Crystal; Case; Method; Remark; Initial-state O 1s binding-energy shift (relative to its element's mean in the defect-free film) [eV]; Initial-state O 1s binding-energy shift (relative to the same atom without the defect) [eV]
amorphous Ga2O3; "O atom (bonded to 3 Ga; 2.66 Å from the defect) at an O vacancy (charge 0; the missing O was bonded to 3 Ga; nearest metals Ga at 1.7 Å, Ga at 1.7 Å, Ga at 2.1 Å, Ga at 3.1 Å and Ga at 3.2 Å)"; r²SCAN; "not checked against measurements; a learned potential made the glass; with the core hole its sign may differ"; -0.14; 0.33